Simulation summary

Cd3MgS2Se2 (#166) by r²SCAN → computed min. direct gap 0.811 eV
GeInSbTe4, nanosheet by HSE06@PBE → computed min. direct gap 1.102 eV
Ga2Al3AsSb4 (Cm), +1% uniaxial strain along [010] by r²SCAN → computed min. direct gap 0.765 eV
Br3Ge (#148) by rev-vdW-DF2 → computed min. direct gap 2.563 eV